When chlorine substituting for sulfur (site 3 of 7) in TaW3S7Te [P1] (site fraction 1/14) is calculated with rVV10, the substitution energy E_sub is -0.17 eV.